Computed values

We ran DFT (PBEsol) on Al-substituted Hf site at the (-111) twin boundary of monoclinic-phase HfO2 (q = -1, boundary area per solute 1.32 nm²) (remark: not checked against measurements; no finite-size charge correction; the two grains differ in potential) and found that its solute segregation energy to the energetically preferred site from a substitutional site in bulk HfO2 (negative if bound) is -0.52 eV.